At the DFT-r2SCAN level, MoIrSi in Pnma, #62 shows a magnetic moment per atom of 0.00 μB/atom. According to DFT-PBE, BaGaSb in Cmcm, #63 has a magnetic moment per atom of 0.00 μB/atom. At the DFT-r2SCAN level, ScWN3 in R3c shows a magnetic moment per atom of 0.00 μB/atom. At the DFT-r2SCAN level, Cs2RbOsO6 in Fmm2, #42 shows a volume per atom of 19.7 Å³/atom. At the r2SCAN+rVV10 level, CsSb4O6I in P6/mmm shows a volume per atom of 23.1 Å³/atom. At the r2SCAN+rVV10 level, Ge2As2Te5 in P-3m1 shows a volume per atom of 27.7 Å³/atom. At the PBEsol+DMFT at 600 K with a fixed double counting level, Mn2VAl in Fm-3m, #225 (double counting: fixed, kelvin: 600) shows a magnetic-ion contribution to the states at the poorer edge of the DMFT gap (0 if there is no gap or a wide band sets it) of 0.0 % and an average long-lived magnetic moment of the Mn atoms from DMFT of 1.5 μB. When SrTiO3 (Pm-3m) is measured, the formation enthalpy is -1672.4 kJ/mol, or -3.4666 eV/atom (298 K). According to DFT-PBE, cubic perovskite SrTiO3 (no spin) has an E_f of -3.14 eV atom⁻¹. At the DFT-r2SCAN level, Ru4Al3B2 in P4/mmm shows a shear modulus of 122.4 GPa and an E-modulus of 314 GPa. At the DFT-r2SCAN level, Ag3Pb(PO4)2 in C2/m, #12 shows a maximum atomic magnetic moment μ_max of 0.41 μB, a Js of 0.00 T and an energy change from FM to the most stable non-FM ordering of -25 meV per magnetic atom. According to DFT-HSE06, Sr2CdBi2 in Cmc2_1, #36 has a computed band gap Eg of 0.46 eV. According to DFT-r2SCAN, Cs3GeF5 in Pm, #6 has a D_calc of 4.29 g cm⁻³ and a cohesion energy of 3.85 eV atom⁻¹. According to DFT-r2SCAN, K2NiH4 in I4/mmm has a magnetic moment per atom of 0.00 μB/atom. At the DFT-HSE06 level, CsIrO4 in C2/c, #15 shows a computed band gap Eg of 1.88 eV. According to r2SCAN+rVV10, NaLaFe4P4 in P4/mmm, #123 (no spin) has an E_f of -0.64 eV atom⁻¹. When MoB (I41/amd) is measured, the Young's modulus is 345 GPa (α, 298 K). At the DFT-PBE level, tetragonal MoB shows a shear modulus of 203 GPa and an E-modulus of 501 GPa. At the DFT-r2SCAN level, Tb5OsIr in Cc (remark: 4f moments left out) shows a magnetic moment per atom of 0.00 μB/atom. At the DFT-r2SCAN level, MnCo2B3 in Pnma shows a volume per atom of 7.9 Å³/atom. At the DFT-r2SCAN level, RbIrF5 in P4/mmm, #123 shows an E_f of -2.11 eV atom⁻¹. According to DFT-r2SCAN, LiMoO3 in P-1 has an E_f of -2.12 eV atom⁻¹. In experiments on ZrNi3 (P63/mmc), the density is 8.3 g/cm³. At the DFT-PBE level, ZrNi3 in R-3m, #166 shows a D_calc of 8.42 g cm⁻³, a ΔE vs. competing phases of 7 meV/atom, a cohesion energy of 5.59 eV atom⁻¹ and a density of states at the Fermi energy of 0.29 per eV per atom. At the r2SCAN+rVV10 level, Rb2ReI2Cl4 in I4/m shows a volume per atom of 31.8 Å³/atom. According to PBEsol+DMFT at 600 K, paramagnetic, RbFeCl3 in C2/c, #15 has a largest equal-time local moment ⟨m_z²⟩^(1/2) from dynamical mean-field theory (DMFT) of 3.88 μB, a largest long-lived local moment along one axis in paramagnetic DMFT of 3.9 μB and a paramagnetic bandgap Eg calculated with DMFT of 3.8 eV. According to RPBE against the same mixture, Li2AgF6 in P4_2/mnm, #136 (compare: mixture) has a RPBE reaction energy for formation from the competing phases of 1 meV/atom.